Computed values

Formula & Method & Theoretical band gap [eV] \\
\hline
alpha-FeF3 & DFT-HSE06 & 5.54 \\